DFT results

compound & symmetry & method & lowest optical-branch frequency at the BZ center (negative for an imaginary mode) [cm^-1] & average lattice thermal conductivity at room temperature [W m-1 K-1] & isotropic average of the lattice thermal conductivity tensor at room temperature in the absence of isotopic disorder [W m-1 K-1] \\
\hline
ordered Sn0.25Si0.75O2 & P2/m & r2SCAN meta-GGA & 180.6 & 31.66 & 32.63 \\